crystal; symmetry; case; functional; remark; result; experiment
C3Hf2Mo2; C2/m; -; DFT (r2SCAN); -; volume 12.7 Å³/atom; -
GdZnSn2; P4/nmm; -; DFT (r2SCAN); -; mean energy of a set of vacancies 1.09 eV; -
GeSbZr; P4/nmm; (001) surface; RPBE; -; "adsorption energy of H by RPBE 0.05 eV; adsorption energy of OH by RPBE 0.297 eV; adsorption energy of H less that of OH by RPBE -0.25 eV"; -
IrMo3Ta4; Im-3m; -; DFT (r2SCAN); -; theoretical band gap 0.00 eV; -
Al8In3Sb12Y; P1; -; HSEsol; -; theoretical band gap 1.65 eV; -
BaGe4O9; P321; -; an optimally tuned hybrid with spin-orbit coupling; -; theoretical band gap 6.41 eV; -
BBaS3; P21/c; -; G0W0 with spin-orbit coupling; -; theoretical band gap 4.30 eV; -
Sm2MnRhO6; P21/c; -; hybrid DFT (HSE06); -; formation energy -2.55 eV/atom; -
GaGeHSr; P3m1; (11-20) surface; DFT (r2SCAN); -; ionization potential 3.90 eV; -
cation-ordered orthorhombic N2TiZn; -; -; hybrid DFT (HSE06); -; theoretical band gap 3.56 eV; -
calcite-type BInO3; -; -; G0W0 with spin-orbit coupling; -; theoretical band gap 5.66 eV; band gap = 5.3 eV (calcite type, powder)
Zr5Pb2C3; R-3m; (01-12) surface; DFT (r2SCAN); -; surface energy 1.60 J/m2; -
rock-salt YBi; Fm-3m; -; r2SCAN+rVV10; metallic, and in good metals electrons carry most of the heat; "electronic thermal conductivity by Wiedemann Franz at 300 K (r2SCAN) 28.00 W/(m K); Debye mean of the sound speeds 2.35 km/s; highest sound speed in any direction 4.30 km/s; lowest sound speed in any direction 1.79 km/s; acoustic impedance of a polycrystal 29.6 MRayl; least lattice thermal conductivity at 300 K by Cahill's model 0.44 W/(m K)"; -
Ga2Hf3Sb; Pbcm; -; DFT (r2SCAN); -; "density 11.54 g/cm³; energy above competing phases -7 meV/atom; cohesive energy 5.17 eV/atom; states at Fermi level 0.46 per eV per atom"; -
IOsTh2; R-3m; -; r2SCAN+rVV10; -; formation energy -0.78 eV/atom; -
Ni24O72Sr23Ti; P1; -; r2SCAN+U; -; formation energy -1.86 eV/atom; -
LaPtZr; Pnma; -; DFT (r2SCAN); -; magnetic moment 0.00 μB/atom; -
Ca3O4Sr; Pm-3m; -; an estimate of Ce³⁺'s light (r2SCAN+U ΔSCF and a learned potential's force constants); -; "estimated Stokes shift of Ce³⁺ 0.38 eV; estimated width of each of Ce³⁺'s two emission bands at 300 K 254 meV"; -
Ge3Nd5O; P63/mcm; -; DFT (r2SCAN); 4f moments left out; magnetic moment 0.00 μB/atom; -
ThCr2Si2-type Co2Si2Sr; -; -; DFT (r2SCAN); -; "shear modulus 68 GPa; Young's modulus 160 GPa"; -
ScZr11; P6/mmm; -; DFT (r2SCAN); -; "density 6.20 g/cm³; energy above competing phases 60 meV/atom; cohesive energy 5.51 eV/atom; states at Fermi level 0.87 per eV per atom"; -
NbO12Y6; R-3; -; DFT (r2SCAN); -; "density 5.29 g/cm³; energy above competing phases 30 meV/atom; cohesive energy 7.05 eV/atom; states at Fermi level 0.45 per eV per atom"; -
Li3Fe2CrO6; C2/m; -; DFT (r2SCAN); -; formation energy -2.06 eV/atom; -
O7Sc5; C2/m; (31-1) surface; r2SCAN+rVV10; -; work function 1.92 eV; -